First-principles data

Be₄SrO₅ (space group C2) by r2SCAN => cell volume per atom 9.6 Å³/atom